Calculated properties

We ran GGA-PBEsol on In-doped layered hexagonal GaN (8.33% of cation sites, layers held flat) (stress-free, Ga₄₄In₄N₄₈ SQS supercell, one configuration) (remark: not checked against measurements) and found that its lattice parameter a is 3.339 Å and its c-axis length is 4.762 Å. We ran r²SCAN+rVV10//rev-vdW-DF2 on H loss from cyclo[CCHCHCHCH]* to the surface, giving cyclo[CCCHCHCH]* + H*, on Al/Ni-terminated NiAl(110) (remark: the same calculation in rev-vdW-DF2 missed its lab check) and found that its forward barrier Ea,fwd, referenced to the adsorbed reactant is 0.71 eV. When an isolated pair of neutral Ga and Os atoms (lowest electronic state found, relative to the separate atoms) is calculated with scalar-relativistic PBE0 (remark: not checked against measurements; lacks spin-orbit coupling, which matters here), the E_int at R = 1.6 Å is 9.683 eV, the E_int at R = 1.8 Å is 1.839 eV, the E_int at R = 2 Å is -1.158 eV and the E_int at R = 2.2 Å is -2.337 eV. When the AlBr₂ + F⁺ + 2e⁻ channel in the electron ionization of gas-phase AlFBr₂ is calculated with r²SCAN-D4//ωB97X-D3(BJ) (remark: not checked against measurements), the thermodynamic threshold (T = 0 K) is 23.91 eV. When a full inhibitor layer of 1,2,4-triazole (bound by triazole + OH* → C2H2N3* + H2O) on a-HfO₂ with an OH site density of 6.7 sites/nm² (supercell area 1.19 nm², surface density 4.2 molecules per nm²) is calculated with HSE06-D3(BJ)//r²SCAN+rVV10 (remark: r2SCAN+rVV10 missed its lab check on layers' densities and losses; one patch of a glass that a learned potential made), the mean ΔE_rxn per molecule is -0.42 eV and the reaction energy for reinstating the most weakly bound molecule in the layer is -0.19 eV. We ran LDA on a 5-layer stack of WS2 in AbA BaB CbC BcB CbC stacking (stacking sequence read from the bottom up, capital letters denote anions) (remark: not checked against measurements) and found that its interlayer gap d between layers 1 and 2 from the bottom, measured between facing atomic planes is 2.947 Å, its interlayer gap d between layers 2 and 3 from the bottom, measured between facing atomic planes is 2.941 Å, its interlayer gap d between layers 3 and 4 from the bottom, measured between facing atomic planes is 2.952 Å and its interlayer gap d between layers 4 and 5 from the bottom, measured between facing atomic planes is 2.948 Å. We ran ωB97M-V/C-PCM//B3LYP-D4 on the aqueous oxidation of the Si-H bond of SiF3-H by H2O2 (3 further explicit waters, etchant at 1 mol/L, multistep oxidation) (remark: this method missed its lab check) and found that its Gibbs energy of activation at 25 °C taken as the largest increase from the reactants or any preceding minimum is 80.0 kJ mol⁻¹ and its per-bond log10 TST rate (rate in s⁻¹) for 1 M etchant at T = 25 °C is -1.2. We ran CCSD(T)//PBE0-D3(BJ) on the gas-phase reaction IrF2 → IrF + F (remark: not checked against measurements; spin-orbit coupling is treated only roughly; the program warned about an electronic state) and found that its DH_298 (bond dissociation enthalpy) is 523.3 kJ mol⁻¹.